First-principles data

GGA-PBEsol gives a Se atom occupying a S lattice site (next to 4 Cd) in Cd4ZnS4Te in I-4m2 (on 1 of 12 sublattice sites) a calculated largest Eg near the Fermi energy of 0.394 eV and a calculated highest occupied to lowest unoccupied eigenvalue gap of 0.394 eV.
B1WC gives Pb2Sn2S3Se in Pm (remark: doubtful) a calculated largest Eg near the Fermi energy of 0.346 eV and a calculated highest occupied to lowest unoccupied eigenvalue gap of 0.346 eV.
BLYP predicts that BaNbO3 in P63/mmc has a calculated largest Eg near the Fermi energy of 1.214 eV and a calculated highest occupied to lowest unoccupied eigenvalue gap of 0.000 eV.
HISS predicts that Ca2SiS4 (calcium thiosilicate) in Fddd has a calculated largest Eg near the Fermi energy of 4.260 eV and a calculated highest occupied to lowest unoccupied eigenvalue gap of 4.260 eV.
GW (G0W0@PBEsol) gives InAlP2 in Cm a calculated largest Eg near the Fermi energy of 1.945 eV and a calculated highest occupied to lowest unoccupied eigenvalue gap of 1.945 eV. When Al0.5In0.5P (alloy, F-43m) is measured, the smallest direct gap is 2.61 eV (film, 6e+17 carriers per cm³, p-type cladding layer in laser structure, photoreflectance).
B1WC predicts that a Ga atom occupying a B lattice site in LiCa4B3N6 in Im-3m (on 1 of 6 sublattice sites) has a calculated largest Eg near the Fermi energy of 2.849 eV and a calculated highest occupied to lowest unoccupied eigenvalue gap of 2.849 eV.
HSE predicts that Ag substituting for Zn (site 1 of 4) in Hg3Zn4Te7 in Cm (1 in 12) has a calculated largest Eg near the Fermi energy of 0.838 eV and a calculated highest occupied to lowest unoccupied eigenvalue gap of 0.000 eV.
r²SCAN+D4 predicts that Mg3Cd2HgTe6 in P3m1 has a calculated largest Eg near the Fermi energy of 0.978 eV and a calculated highest occupied to lowest unoccupied eigenvalue gap of 0.978 eV.
revTPSS predicts that a Cr atom occupying a Mn lattice site (next to 4 Br and 2 S) in MnSbS2Br in C2/m (25% Cr-doped) has a calculated largest Eg near the Fermi energy of 0.599 eV and a calculated highest occupied to lowest unoccupied eigenvalue gap of 0.144 eV.
B3LYP gives Ge (germanium) in P-3m1 (remark: doubtful: the run may have ended in a false, metastable or unconverged electronic or spin state) a calculated largest Eg near the Fermi energy of 0.434 eV and a calculated highest occupied to lowest unoccupied eigenvalue gap of 0.434 eV.
optB86b-vdW gives Ag3PSe4 in Pmn21 a calculated largest Eg near the Fermi energy of 0.404 eV and a calculated highest occupied to lowest unoccupied eigenvalue gap of 0.404 eV.
DD-RSH-CAM gives a neutral As antisite on the Sb site (site 2 of 2) in B4PAsSb2 in R3m (32-atom host supercell) a calculated largest Eg near the Fermi energy of 1.148 eV and a calculated highest occupied to lowest unoccupied eigenvalue gap of 1.148 eV.